Relaxed structures from a DFT study of interstitial H in amorphous In-Sn-Zn oxide (In:Sn:Zn = 3:1:2)

They can include metastable forms and reference structures, such as a clean host or a free molecule. Learned potentials proposed many of the starting structures, and made any amorphous part.

A periodic cell (HIn30O85Sn10Zn20, charge -1), relaxed in HSE06:
146
Lattice="12.3148 0 0 0 12.3148 0 0 0 12.3148" pbc="T T T"
O 9.742 3.522 0.059
In 3.449 3.767 0.132
In 2.969 10.389 0.177
In 7.829 2.488 0.346
O 3.738 8.278 0.323
O 1.309 11.791 0.446
Zn 11.497 2.875 0.545
O 10.239 8.12 0.544
Zn 1.725 1.439 0.629
O 2.206 5.335 0.627
In 9.974 5.625 0.706
Zn 6.882 11.158 0.747
O 6.309 1.108 0.877
O 11.943 4.857 0.915
O 6.933 9.128 0.952
O 10.631 10.951 0.996
Sn 6.615 5.252 1.104
Zn 2.332 7.235 1.054
O 9.01 0.947 1.25
O 8.208 6.423 1.347
O 4.92 4.21 1.461
Sn 11.883 8.006 1.642
H 9.968 10.635 1.645
In 5.314 8.075 1.736
Zn 8.648 8.249 1.797
O 11.697 1.437 1.852
O 2.042 2.834 2.147
O 7.674 3.799 2.083
O 2.845 10.033 2.212
In 0.003 11.735 2.156
In 1.083 4.747 2.47
O 10.725 6.699 2.621
O 1.241 7.471 2.664
O 5.81 6.306 2.849
O 12.104 9.664 2.751
O 6.367 11.394 2.77
In 6.166 1.201 2.948
Sn 9.979 1.288 2.943
O 8.946 9.733 2.924
In 4.366 10.885 3.274
In 4.539 4.647 3.457
O 5.282 8.965 3.636
O 10.233 3.081 3.717
O 2.697 5.392 3.667
O 1.402 12.129 3.656
O 4.231 0.603 3.792
In 2.36 1.682 3.815
O 8.113 1.372 3.947
In 1.639 9.353 3.909
O 10.883 12.112 3.904
O 5.775 2.99 3.959
In 8.223 3.739 4.045
In 7.214 9.965 4.185
In 10.474 10.072 4.32
O 0.143 4.941 4.383
In 10.828 6.25 4.628
Zn 6.119 6.886 4.852
O 3.176 10.542 4.988
O 7.539 8.075 5.123
O 9.136 5.242 5.216
O 0.759 1.958 5.282
O 3.38 2.974 5.269
Zn 11.453 3.165 5.344
O 10.413 8.159 5.342
O 0.139 10.031 5.343
In 1.816 6.132 5.381
O 2.581 8.069 5.379
O 5.225 5.194 5.466
O 8.779 10.473 5.605
In 0.479 12.146 5.605
O 5.663 10.692 5.835
Zn 8.24 1.522 5.881
Zn 4.019 12.228 5.859
Sn 5.344 3.114 5.971
O 7.354 3.336 6.002
Sn 4.131 9.234 6.153
O 9.879 2.546 6.508
O 0.083 6.708 6.492
Sn 8.835 8.654 6.57
In 1.915 3.131 6.697
O 5.152 7.635 6.703
Zn 12.099 8.626 6.709
O 5.103 1.235 6.759
O 2.222 0 6.883
O 0.054 3.863 7.091
In 8.819 4.445 7.14
O 11.354 12.035 7.147
O 2.523 5.273 7.242
Zn 6.904 11.323 7.244
Zn 4.491 5.715 7.292
O 7.984 0.667 7.553
O 8.38 6.996 7.763
O 4.907 3.691 7.87
O 10.427 9.057 7.887
O 7.538 9.537 7.883
In 10.043 1.102 8.032
O 3.738 9.977 7.981
Sn 12.235 5.52 8.164
O 0.787 9.752 8.235
O 10.294 5.227 8.38
In 6.498 7.806 8.371
In 4.219 1.721 8.637
Sn 2.172 11.228 8.59
O 2.323 2.611 8.659
Sn 11.337 10.699 8.691
O 7.928 3.856 8.941
O 5.512 6.118 9.034
Zn 2.633 5.01 9.338
O 11.96 7.183 9.276
O 6.524 11.523 9.284
O 9.731 11.674 9.337
Zn 7.249 1.041 9.433
O 10.86 2.396 9.427
In 9.829 7.173 9.399
O 0.582 12.286 9.462
O 3.624 12.261 9.487
In 0.572 2.299 9.719
Zn 8.146 10.459 9.704
In 6.02 4.148 9.805
O 0.732 4.645 9.844
In 4.817 10.546 9.909
O 2.506 6.952 9.977
O 5.656 1.999 10.107
In 1.023 8.449 10.212
O 5.636 8.631 10.161
In 9.54 3.83 10.262
O 8.652 8.605 10.431
O 2.451 10.029 10.486
O 11.661 9.946 10.595
O 4.051 4.675 10.656
O 8.497 1.593 10.824
In 4.366 6.967 10.804
O 9.848 5.79 10.952
Zn 0.035 11.777 11.287
Zn 0.665 5.523 11.636
Zn 7.118 8.225 11.555
Sn 9.814 0.248 11.712
Zn 5 0.896 11.738
O 0.663 2.467 11.719
O 6.976 4.184 11.723
Zn 9.984 9.616 11.691
O 8.409 11.061 11.723
O 4.867 11.198 11.993
O 3.401 1.798 12.109
O 0.66 7.626 12.243
O 5.876 6.757 12.261

A periodic cell (HIn30O85Sn10Zn20, charge -1), relaxed in r2SCAN:
146
Lattice="12.3148 0 0 0 12.3148 0 0 0 12.3148" pbc="T T T"
O 5.702 6.778 0.033
O 9.642 3.418 0.056
In 3.499 3.849 0.138
O 11.037 11.517 0.129
In 3.029 10.282 0.186
O 3.541 8.161 0.276
In 7.74 2.56 0.356
Zn 11.506 2.773 0.419
Zn 1.888 1.38 0.578
O 1.99 5.186 0.553
O 1.543 11.716 0.569
O 10.148 8.478 0.692
Zn 6.67 10.976 0.795
O 6.144 1.353 0.938
In 9.798 5.381 0.982
O 8.139 6.636 0.991
Zn 2.151 7.052 0.988
O 6.696 9.045 1.113
O 11.773 4.651 1.163
Sn 6.561 5.363 1.15
O 8.897 0.914 1.288
O 4.947 4.173 1.531
Sn 11.789 8.014 1.616
Zn 8.563 8.346 1.839
O 11.635 1.525 1.914
In 5.009 8.096 1.889
In 12.259 11.829 2.04
O 2.13 2.707 2.076
O 7.915 4.119 2.095
O 3.107 9.795 2.248
In 1.05 4.556 2.46
O 10.565 6.723 2.612
O 12.013 9.797 2.588
O 1.146 7.556 2.654
O 6.321 11.396 2.764
O 5.771 6.341 2.903
In 6.163 1.206 2.997
Sn 9.918 1.332 2.975
O 8.81 9.779 3.002
In 4.369 10.933 3.37
In 4.505 4.627 3.516
O 2.672 5.451 3.5
O 1.404 12.029 3.583
In 2.353 1.6 3.808
O 10.157 3.126 3.771
In 1.603 9.436 3.834
O 4.254 0.653 3.854
O 5.203 8.916 3.916
O 10.87 12.143 3.889
O 8.078 1.381 4.006
O 5.904 3.067 3.998
In 8.149 3.799 4.141
In 7.176 9.963 4.29
In 10.42 10.104 4.269
O 0.149 4.886 4.371
In 10.845 6.25 4.626
Zn 6.095 6.904 4.918
O 3.145 10.606 5.042
O 0.732 1.926 5.209
O 3.383 3.032 5.195
O 7.547 8.047 5.206
Zn 11.407 3.169 5.347
O 9.14 5.282 5.289
In 1.81 6.152 5.262
O 2.562 8.091 5.3
O 10.426 8.189 5.309
O 0.105 10.032 5.27
O 5.167 5.218 5.506
In 0.427 12.125 5.577
O 8.777 10.488 5.688
O 5.704 10.76 5.835
Zn 8.23 1.568 5.944
Sn 5.329 3.152 6.033
Sn 4.17 9.198 6.045
Zn 4.02 12.221 5.973
O 7.339 3.374 6.153
O 0.042 6.708 6.371
O 9.864 2.554 6.546
Sn 8.893 8.627 6.603
In 1.896 3.087 6.658
Zn 12.128 8.637 6.676
O 5.076 1.277 6.816
O 5.15 7.621 6.756
O 2.175 0.057 6.862
O 0.011 3.795 7.05
O 11.271 11.953 7.146
In 8.836 4.538 7.241
O 2.429 5.281 7.171
Zn 6.983 11.274 7.24
Zn 4.413 5.771 7.337
O 8.021 0.63 7.594
O 8.466 6.934 7.82
O 4.84 3.739 7.925
O 10.449 9.043 7.93
O 7.588 9.504 7.932
O 3.81 10.016 7.892
In 10.061 1.073 8.049
Sn 0.046 5.511 8.052
O 0.841 9.693 8.122
In 6.554 7.781 8.415
O 10.406 5.185 8.495
Sn 2.203 11.181 8.518
O 2.268 2.561 8.628
In 4.175 1.761 8.725
Sn 11.409 10.672 8.746
O 5.551 6.113 9.032
O 8.038 3.917 9.087
O 12.062 7.156 9.162
O 6.554 11.488 9.286
Zn 7.197 1.021 9.383
Zn 2.695 5.053 9.364
O 0.564 12.105 9.411
O 10.847 2.265 9.489
In 9.96 7.164 9.479
O 3.623 12.242 9.48
O 0.85 4.652 9.741
O 2.631 7.019 9.739
O 9.802 11.635 9.659
In 0.565 2.454 9.806
In 6.067 4.177 9.827
Zn 8.086 10.328 9.772
In 4.821 10.522 9.888
O 5.694 2.018 10.125
In 1.103 8.381 10.164
O 5.716 8.644 10.222
In 9.784 3.918 10.295
O 8.663 8.51 10.499
O 11.765 9.734 10.516
O 2.545 9.982 10.45
O 4.095 4.732 10.665
In 4.376 7.022 10.783
O 8.387 1.502 10.866
H 11.775 3.779 11.231
O 10.288 5.851 11.181
Zn 0.324 11.85 11.306
Zn 0.088 5.464 11.602
Zn 10.133 9.605 11.559
O 0.397 1.586 11.662
Sn 9.425 0.095 11.753
Zn 4.954 0.935 11.754
O 3.331 1.938 11.787
O 6.926 4.271 11.778
Zn 7.192 8.074 11.76
O 8.187 10.875 11.828
O 4.886 11.243 12.023
O 0.496 7.466 12.195

A periodic cell (HIn30O85Sn10Zn20, charge -1), relaxed in HSE06:
146
Lattice="12.3148 0 0 0 12.3148 0 0 0 12.3148" pbc="T T T"
O 9.633 3.453 0.046
O 5.743 6.76 0.016
In 3.521 3.894 0.106
O 11.045 11.539 0.096
In 3.017 10.31 0.209
O 3.595 8.185 0.334
In 7.752 2.555 0.36
Zn 11.487 2.781 0.435
Zn 1.887 1.432 0.612
O 2.023 5.203 0.581
O 1.539 11.767 0.583
O 10.169 8.452 0.697
Zn 6.675 10.975 0.8
O 6.163 1.344 0.949
In 9.845 5.416 0.933
O 8.156 6.583 1.032
Zn 2.172 7.079 0.995
O 11.801 4.655 1.133
Sn 6.577 5.33 1.145
O 6.745 9.037 1.073
O 8.909 0.916 1.266
O 4.932 4.202 1.524
Sn 11.808 8.021 1.627
Zn 8.58 8.329 1.828
O 11.608 1.496 1.901
In 5.094 8.069 1.858
O 2.087 2.708 2.142
O 7.859 4.049 2.107
In 12.272 11.829 2.062
O 3.018 9.889 2.257
In 1.06 4.572 2.462
O 10.608 6.709 2.601
O 12.007 9.801 2.583
O 1.159 7.577 2.66
O 6.312 11.392 2.772
O 5.794 6.322 2.891
In 6.139 1.196 3
Sn 9.902 1.304 2.963
O 8.802 9.744 3.019
In 4.369 10.905 3.37
In 4.516 4.631 3.509
O 2.676 5.423 3.543
O 1.369 12.056 3.632
In 2.343 1.599 3.849
O 10.15 3.078 3.777
O 5.224 8.915 3.829
In 1.6 9.434 3.843
O 4.236 0.624 3.861
O 10.834 12.118 3.86
O 8.063 1.372 3.992
O 5.858 3.039 4.003
In 8.155 3.766 4.132
In 7.169 9.944 4.29
In 10.41 10.095 4.264
O 0.142 4.911 4.355
In 10.833 6.246 4.618
Zn 6.087 6.911 4.898
O 3.153 10.578 5.038
O 3.372 3.006 5.237
O 7.536 8.047 5.221
O 0.736 1.912 5.268
Zn 11.41 3.144 5.345
O 9.158 5.239 5.286
In 1.804 6.157 5.27
O 2.563 8.088 5.311
O 10.41 8.176 5.299
O 0.096 10.027 5.261
O 5.188 5.201 5.491
In 0.442 12.107 5.616
O 8.769 10.475 5.675
O 5.683 10.716 5.845
Zn 8.232 1.548 5.94
Sn 5.322 3.135 6.025
Zn 4.015 12.215 5.963
O 7.335 3.353 6.127
Sn 4.135 9.201 6.095
O 0.049 6.716 6.372
O 9.863 2.532 6.56
Sn 8.891 8.631 6.596
In 1.891 3.114 6.679
O 5.147 7.631 6.738
Zn 12.12 8.646 6.677
O 5.067 1.272 6.822
O 2.182 12.305 6.877
O 0.016 3.837 7.033
In 8.855 4.478 7.226
O 2.453 5.297 7.169
Zn 6.968 11.261 7.247
O 11.285 11.941 7.171
Zn 4.448 5.757 7.304
O 8.026 0.616 7.597
O 8.472 6.964 7.82
O 4.846 3.727 7.912
O 10.45 9.057 7.906
O 7.589 9.502 7.926
O 3.791 9.987 7.932
Sn 0.017 5.531 8.041
In 10.062 1.048 8.055
O 0.843 9.685 8.142
In 6.556 7.781 8.392
O 10.392 5.196 8.476
O 2.232 2.505 8.617
Sn 2.197 11.167 8.55
In 4.155 1.755 8.714
Sn 11.412 10.657 8.766
O 5.56 6.117 9.017
O 8.043 3.936 9.084
O 12.058 7.158 9.157
Zn 2.705 5.145 9.335
O 6.546 11.474 9.294
Zn 7.188 1.008 9.39
O 0.557 12.056 9.433
O 10.844 2.275 9.458
In 9.96 7.185 9.458
O 3.626 12.233 9.475
O 0.875 4.697 9.704
O 9.806 11.634 9.654
In 0.542 2.546 9.809
In 6.067 4.176 9.811
O 2.64 7.07 9.799
Zn 8.096 10.326 9.758
In 4.818 10.526 9.911
O 5.676 2.021 10.101
In 1.085 8.398 10.171
O 5.716 8.645 10.2
In 9.792 3.933 10.283
O 8.671 8.508 10.488
O 11.713 9.667 10.492
O 2.536 9.986 10.491
O 4.098 4.761 10.638
In 4.401 7.04 10.79
O 8.388 1.49 10.872
H 11.734 3.818 11.152
O 10.283 5.874 11.153
Zn 0.333 11.959 11.327
Zn 0.094 5.492 11.586
Zn 10.12 9.607 11.582
Sn 9.423 0.089 11.745
O 0.423 1.669 11.654
Zn 7.2 8.075 11.722
Zn 4.957 0.955 11.77
O 3.35 1.974 11.842
O 6.896 4.237 11.776
O 8.206 10.87 11.828
O 4.877 11.245 12.028
O 0.513 7.482 12.214

A periodic cell (HIn30O85Sn10Zn20, charge -1), relaxed in r2SCAN:
146
Lattice="12.3148 0 0 0 12.3148 0 0 0 12.3148" pbc="T T T"
O 1 8.418 0.067
Zn 11.139 2.119 0.204
In 3.522 3.744 0.163
In 2.732 10.184 0.167
In 7.892 2.367 0.298
O 10.323 7.929 0.425
O 3.82 8.203 0.37
O 1.285 11.872 0.419
In 9.935 5.625 0.519
Sn 9.568 11.476 0.486
Zn 1.634 1.542 0.624
O 2.171 5.285 0.585
Zn 6.476 10.993 0.717
O 6.183 1.281 0.852
O 11.97 5.617 0.952
Zn 2.332 7.18 0.969
O 6.949 9.056 1.03
Sn 6.687 5.182 1.114
O 8.933 0.837 1.488
O 4.937 4.24 1.504
O 8.289 6.336 1.476
Sn 11.96 7.919 1.573
In 5.354 8.002 1.825
O 11.686 1.369 1.926
O 7.716 3.671 2.05
Zn 8.831 8.139 1.978
O 2.026 2.889 2.11
O 2.727 10.046 2.226
In 0.153 11.755 2.22
In 1.071 4.826 2.47
O 12.031 9.737 2.57
O 1.262 7.406 2.675
O 6.272 11.421 2.698
O 10.568 7.207 2.841
O 8.89 9.838 2.834
In 6.191 1.242 2.923
O 5.906 6.263 2.928
Sn 10.011 1.295 3.126
In 4.262 10.951 3.226
In 4.562 4.679 3.509
O 2.698 5.375 3.689
O 5.191 9.014 3.674
O 1.513 12.195 3.681
O 4.247 0.672 3.793
In 2.389 1.775 3.819
O 10.241 3.137 3.761
In 1.631 9.279 3.891
O 8.109 1.369 4.032
O 5.823 3.033 3.981
In 8.186 3.758 4.043
O 10.968 12.094 3.992
In 7.172 10.023 4.14
In 10.46 10.018 4.21
O 0.093 5.006 4.344
In 10.794 6.32 4.663
Zn 6.228 6.818 4.953
O 7.559 8.112 5.05
O 3.15 10.572 4.995
O 9.06 5.317 5.174
O 0.746 2.004 5.254
O 3.396 3.029 5.283
O 0.153 10.018 5.251
Zn 11.44 3.211 5.386
In 1.81 6.121 5.403
O 2.602 8.049 5.367
O 10.421 8.227 5.428
O 5.235 5.211 5.533
O 8.778 10.517 5.555
In 0.475 12.162 5.572
O 5.694 10.733 5.785
Zn 4.019 12.242 5.841
Zn 8.203 1.549 5.941
Sn 5.354 3.125 6.009
O 7.355 3.365 6.03
Sn 4.182 9.236 6.068
O 9.866 2.568 6.523
O 0.083 6.742 6.505
Sn 8.799 8.722 6.553
In 1.917 3.097 6.724
O 5.181 7.64 6.705
Zn 12.102 8.662 6.667
O 5.11 1.23 6.765
O 2.218 0.089 6.862
O 0.065 3.907 7.039
In 8.776 4.542 7.113
O 11.359 12.045 7.115
Zn 6.856 11.339 7.246
O 2.507 5.283 7.281
Zn 4.47 5.747 7.339
O 7.945 0.671 7.58
O 8.329 6.984 7.693
O 4.89 3.696 7.909
O 10.403 9.001 7.936
O 7.524 9.567 7.893
O 3.769 10.01 7.909
In 10.026 1.096 8.04
Sn 12.278 5.534 8.17
O 0.777 9.77 8.156
O 10.317 5.246 8.338
In 6.48 7.846 8.404
Sn 2.187 11.237 8.529
Sn 11.308 10.698 8.641
In 4.231 1.719 8.662
O 2.343 2.63 8.696
O 7.891 3.87 8.876
O 5.522 6.13 9.049
In 9.797 7.186 9.28
O 6.438 11.518 9.253
O 9.69 11.632 9.268
Zn 7.172 1.012 9.405
O 10.9 2.424 9.385
Zn 2.659 5.003 9.376
O 11.96 7.146 9.37
O 0.605 12.313 9.454
O 3.602 12.275 9.498
In 0.597 2.234 9.739
In 6.036 4.151 9.822
O 0.752 4.572 9.805
Zn 8.102 10.568 9.795
O 2.579 6.948 9.944
In 4.75 10.526 9.954
O 5.656 1.991 10.162
In 9.524 3.835 10.163
In 1.094 8.415 10.175
O 5.67 8.645 10.23
O 8.653 8.675 10.424
O 2.512 10.014 10.385
O 11.741 9.941 10.524
O 8.542 1.697 10.643
O 4.085 4.681 10.691
H 9.319 1.101 10.783
O 9.527 5.82 10.828
In 4.423 6.951 10.853
Zn 0.032 11.732 11.247
Zn 10.215 9.259 11.445
Zn 7.169 8.229 11.618
O 10.749 0.418 11.661
O 7.04 4.11 11.724
Zn 0.599 4.805 11.728
O 7.885 11.32 11.729
Zn 4.882 0.869 11.761
O 0.548 2.748 11.782
O 3.252 1.823 11.95
O 4.68 11.173 12.072
O 9.832 3.508 12.312
O 5.98 6.698 12.273

A periodic cell (HIn30O85Sn10Zn20, charge -1), relaxed in HSE06:
146
Lattice="12.3148 0 0 0 12.3148 0 0 0 12.3148" pbc="T T T"
In 3.563 3.778 0.128
O 0.993 8.406 0.071
Zn 11.133 2.118 0.208
In 2.739 10.193 0.18
In 7.886 2.391 0.317
O 10.358 7.916 0.436
O 3.821 8.203 0.376
Sn 9.56 11.511 0.439
O 1.281 11.879 0.435
In 9.961 5.629 0.504
Zn 1.641 1.563 0.637
O 2.178 5.259 0.591
Zn 6.48 10.989 0.72
O 6.184 1.313 0.875
Zn 2.326 7.168 0.946
O 11.982 5.591 0.966
O 6.954 9.059 1.005
Sn 6.697 5.198 1.102
O 8.303 6.34 1.425
O 8.932 0.843 1.474
O 4.942 4.278 1.49
Sn 11.975 7.921 1.591
In 5.371 8.009 1.793
O 11.652 1.32 1.915
Zn 8.861 8.128 1.971
O 7.714 3.705 2.062
O 1.973 2.867 2.161
O 2.729 10.072 2.232
In 0.167 11.746 2.237
In 1.083 4.814 2.481
O 12.031 9.738 2.569
O 1.281 7.422 2.672
O 6.272 11.422 2.712
O 10.591 7.201 2.849
In 6.165 1.232 2.936
O 5.911 6.278 2.903
O 8.882 9.802 2.863
Sn 9.996 1.256 3.12
In 4.28 10.926 3.245
In 4.576 4.697 3.492
O 5.226 9.007 3.632
O 2.704 5.353 3.706
O 1.489 12.202 3.71
O 4.23 0.646 3.803
O 10.246 3.082 3.768
In 2.38 1.766 3.852
In 1.64 9.276 3.892
O 8.096 1.368 4.02
O 5.777 3.02 3.971
In 8.215 3.738 4.037
O 10.947 12.072 3.989
In 7.173 10 4.144
In 10.455 10.005 4.211
O 0.099 5.031 4.337
In 10.8 6.325 4.668
Zn 6.192 6.854 4.926
O 3.152 10.539 4.984
O 7.551 8.113 5.082
O 9.108 5.27 5.18
O 0.153 10.006 5.242
O 0.75 1.985 5.299
O 3.382 3.01 5.309
Zn 11.443 3.183 5.39
In 1.809 6.123 5.403
O 2.602 8.043 5.368
O 10.41 8.221 5.432
O 5.236 5.21 5.511
O 8.768 10.507 5.552
In 0.48 12.141 5.594
O 5.66 10.714 5.804
Zn 4.021 12.236 5.844
Zn 8.189 1.542 5.94
Sn 5.343 3.128 5.992
O 7.346 3.362 5.998
Sn 4.143 9.241 6.116
O 9.857 2.546 6.534
O 0.099 6.746 6.513
Sn 8.801 8.729 6.561
In 1.911 3.125 6.733
O 5.166 7.654 6.704
Zn 12.098 8.664 6.672
O 5.106 1.246 6.762
O 2.222 0.026 6.861
O 0.068 3.937 7.025
In 8.804 4.481 7.102
O 11.368 12.041 7.134
O 2.52 5.292 7.277
Zn 4.488 5.739 7.321
Zn 6.849 11.33 7.252
O 7.947 0.667 7.584
O 8.335 7.021 7.71
O 4.899 3.697 7.892
O 10.411 9.017 7.926
O 7.528 9.57 7.895
O 3.742 9.991 7.943
In 10.022 1.077 8.044
Sn 12.257 5.543 8.166
O 0.777 9.784 8.175
O 10.307 5.263 8.31
In 6.479 7.852 8.383
In 4.224 1.724 8.647
Sn 11.31 10.693 8.65
Sn 2.179 11.242 8.553
O 2.319 2.578 8.67
O 7.897 3.894 8.875
O 5.53 6.141 9.04
In 9.798 7.184 9.275
O 6.428 11.513 9.255
O 9.695 11.624 9.261
Zn 7.163 1.002 9.419
O 10.89 2.437 9.359
Zn 2.646 5.074 9.371
O 11.963 7.158 9.357
O 0.61 0.006 9.464
O 3.61 12.276 9.482
In 0.581 2.235 9.723
In 6.037 4.157 9.804
O 0.758 4.585 9.786
Zn 8.102 10.56 9.788
O 2.586 6.987 9.974
In 4.746 10.535 9.963
O 5.641 2.004 10.142
In 9.514 3.826 10.168
In 1.085 8.429 10.187
O 5.673 8.655 10.208
O 8.682 8.67 10.43
O 2.502 10.029 10.409
O 11.744 9.947 10.525
O 8.528 1.717 10.655
O 4.089 4.704 10.663
H 9.309 1.132 10.791
O 9.59 5.802 10.813
In 4.441 6.974 10.837
Zn 0.029 11.74 11.257
Zn 10.229 9.26 11.472
O 10.735 0.44 11.627
Zn 7.176 8.232 11.6
O 7.024 4.114 11.723
Zn 0.607 4.778 11.733
O 7.869 11.342 11.716
Zn 4.888 0.885 11.777
O 0.541 2.731 11.76
O 3.272 1.855 11.998
O 4.677 11.181 12.069
O 9.823 3.513 12.313
O 5.981 6.701 12.257

A periodic cell (In30O85Sn10Zn20), relaxed in r2SCAN:
145
Lattice="12.3148 0 0 0 12.3148 0 0 0 12.3148" pbc="T T T"
In 7.876 2.203 0.023
O 9.757 3.18 0.022
O 5.717 6.717 0.024
O 0.698 8.275 0.019
Zn 11.13 1.872 0.207
In 3.518 3.916 0.167
In 2.844 10.284 0.19
O 11.089 12.007 0.317
O 3.615 8.228 0.393
O 1.476 11.952 0.443
Zn 1.77 1.608 0.523
O 2.024 5.321 0.543
O 10.141 9.19 0.633
Zn 6.401 10.944 0.707
O 6.219 1.282 0.834
In 9.76 5.207 0.811
O 8.207 6.644 0.81
Zn 2.085 7.204 1.024
Sn 9.381 11.177 0.986
O 11.794 5.173 1.065
Sn 6.655 5.271 1.077
O 6.847 9.029 1.168
O 4.988 4.192 1.536
O 8.925 0.777 1.561
Sn 11.772 8.304 1.59
In 5.147 8.021 1.867
Zn 8.66 8.257 1.887
O 8.11 4.199 2.04
O 11.715 1.703 2.062
O 2.135 2.889 2.066
O 2.79 10.065 2.248
In 0.151 12.034 2.155
In 0.99 4.69 2.437
O 10.33 7.196 2.483
O 11.961 10.028 2.634
O 1.017 7.659 2.715
O 8.942 10.186 2.738
O 6.279 11.443 2.701
In 6.228 1.276 2.923
O 5.923 6.316 2.888
Sn 10 1.486 3.137
In 4.266 11.022 3.271
In 4.513 4.735 3.505
O 2.65 5.529 3.528
O 5.15 9.042 3.75
O 1.512 12.235 3.689
O 4.298 0.747 3.778
In 2.43 1.799 3.798
O 5.939 3.147 3.925
O 10.19 3.267 3.94
In 1.586 9.47 3.909
O 8.103 1.483 4.04
O 10.965 12.308 4.039
In 8.108 3.877 4.087
In 7.125 10.098 4.18
O 0.059 5.15 4.287
In 10.489 10.272 4.314
In 10.716 6.384 4.431
Zn 6.256 6.897 4.924
O 7.636 8.171 4.936
O 3.168 10.677 5.041
O 0.799 2.115 5.233
O 3.455 3.166 5.156
O 9.006 5.467 5.166
O 10.449 8.291 5.204
In 1.752 6.239 5.292
O 2.579 8.156 5.326
O 0.141 10.172 5.318
Zn 11.386 3.213 5.539
O 5.26 5.286 5.487
O 8.762 10.55 5.531
In 0.466 0 5.618
O 5.719 10.778 5.801
Zn 4.018 12.284 5.902
Zn 8.282 1.62 5.969
Sn 5.38 3.209 5.987
Sn 4.192 9.266 6.042
O 7.367 3.416 6.095
O 0.099 6.805 6.511
Sn 8.877 8.709 6.508
In 1.984 3.259 6.648
Zn 12.142 8.697 6.625
O 5.08 1.323 6.736
O 9.84 2.613 6.704
O 5.256 7.709 6.676
O 2.21 0.16 6.911
O 0.105 3.964 7.033
In 8.778 4.645 7.117
O 2.529 5.367 7.177
Zn 6.922 11.311 7.248
O 11.332 12.203 7.172
Zn 4.475 5.838 7.306
O 7.934 0.642 7.547
O 8.408 7.005 7.67
O 10.486 9.122 7.749
O 4.896 3.776 7.882
O 7.607 9.565 7.877
O 3.808 10.05 7.906
O 0.841 9.811 8.13
Sn 12.303 5.594 8.159
In 9.909 1.105 8.279
O 10.367 5.174 8.353
In 6.544 7.878 8.437
Sn 2.217 11.265 8.544
In 4.215 1.788 8.642
O 2.368 2.727 8.623
Sn 11.367 10.752 8.567
O 7.918 4.305 8.978
O 5.491 6.218 9.027
O 11.881 7.208 9.325
O 6.506 11.49 9.319
Zn 7.113 1.025 9.362
Zn 2.644 5.022 9.355
In 9.741 6.9 9.411
O 9.761 11.547 9.414
O 10.991 2.37 9.476
O 0.629 12.298 9.537
O 3.646 12.308 9.493
In 0.678 2.239 9.689
In 6.026 4.226 9.823
O 0.759 4.601 9.809
O 2.543 7.004 9.819
Zn 8.132 10.539 9.822
In 4.774 10.53 9.924
O 5.636 2.056 10.126
In 1.068 8.426 10.132
In 9.544 3.718 10.188
O 5.703 8.674 10.284
O 8.513 1.777 10.386
O 8.595 8.45 10.397
O 11.792 9.927 10.439
O 2.512 10.027 10.432
O 4.078 4.78 10.665
In 4.339 7.044 10.8
O 10.014 5.599 11.043
Zn 10.191 9.223 11.064
Zn 0.176 11.579 11.308
Zn 4.869 0.969 11.724
O 0.465 2.582 11.742
Zn 0.36 4.737 11.715
O 3.302 2.017 11.801
O 7.016 4.117 11.76
Zn 7.199 8.028 11.776
O 8.026 11.028 11.894
O 4.726 11.255 12.042
